{"formula": "IrSn", "sg": "P-3m1, no. 164", "case": "molybdenum-for-tin substitution, site fraction 1/18", "xc": "HSE12", "density of states within about 0.4 eV of the Fermi energy [states/eV per atom]": 0.304}
{"formula": "Zr3PdNiCuAl3", "sg": "P-6, no. 174", "case": "neutral aluminum vacancy, 27 atoms per supercell", "xc": "DFT-PBEsol", "density of states within about 0.4 eV of the Fermi energy [states/eV per atom]": 0.714}
{"formula": "awaruite (Ni3Fe)", "case": "molybdenum-for-iron substitution, site fraction 1/8", "xc": "rMS-RPBEl", "density of states within about 0.4 eV of the Fermi energy [states/eV per atom]": 0.745, "spin polarisation near the Fermi level [%]": -50.10, "net magnetic moment of the simulation cell (spin only) [μ_B]": 36.35, "maximum local spin moment [μ_B]": 3.155}
{"formula": "TiSn3S5Se3", "sg": "P1, no. 1", "case": "neutral selenium vacancy (site 2 of 3), 24 atoms per supercell", "xc": "r²SCAN+D3(BJ)", "density of states within about 0.4 eV of the Fermi energy [states/eV per atom]": 0.153}
{"formula": "TaGe2", "sg": "P3212, no. 153", "case": "lithium-for-germanium substitution, site fraction 1/18", "xc": "DFT (r2SCAN)", "density of states within about 0.4 eV of the Fermi energy [states/eV per atom]": 0.281}
{"formula": "Zr3Ir2RhAl3", "sg": "P31m, no. 157", "case": "neutral iridium vacancy, 27 atoms per supercell", "xc": "DFT-PBEsol", "density of states within about 0.4 eV of the Fermi energy [states/eV per atom]": 0.611}
{"formula": "Ba5Ca", "sg": "P4/mmm, no. 123", "xc": "TM", "density of states within about 0.4 eV of the Fermi energy [states/eV per atom]": 1.569}
{"formula": "BaAu2GaAl", "sg": "Cmme, no. 67", "case": "platinum-for-gold substitution (5-fold site), site fraction 1/12", "xc": "DFT-PBEsol", "density of states within about 0.4 eV of the Fermi energy [states/eV per atom]": 0.560}
{"formula": "ZrNbAlC", "sg": "P-3m1, no. 164", "case": "silicon-for-aluminum substitution, site fraction 1/8", "xc": "r²SCAN+SOC", "density of states within about 0.4 eV of the Fermi energy [states/eV per atom]": 0.363}
{"formula": "TaCr2", "sg": "Fd-3m, no. 227", "case": "cobalt-for-tantalum substitution, site fraction 1/8", "xc": "TM", "density of states within about 0.4 eV of the Fermi energy [states/eV per atom]": 0.954, "spin polarisation near the Fermi level [%]": -6.82, "net magnetic moment of the simulation cell (spin only) [μ_B]": 2.301, "maximum local spin moment [μ_B]": 1.587}
{"formula": "Ta4AuSiC2", "sg": "P-6m2", "xc": "r²SCAN+SOC", "density of states within about 0.4 eV of the Fermi energy [states/eV per atom]": 0.395}
{"formula": "MgYSc2O", "sg": "P4/mmm, no. 123", "case": "neutral scandium self-interstitial, 30 atoms per supercell", "xc": "hybrid DFT (HSE06)", "density of states within about 0.4 eV of the Fermi energy [states/eV per atom]": 0.583}